Calculated properties

At the r²SCAN+rVV10 level, Ba$_{2}$Ir$_{2}$CuRhB$_{4}$ (C222) shows a formation energy per atom of -0.4 eV/atom.
At the r2SCAN meta-GGA level, PtAl$_{7}$ (P2/m) shows a total EPC strength λ of 0.474 and a mean free path of electrons at 300 K of 11.69 nm.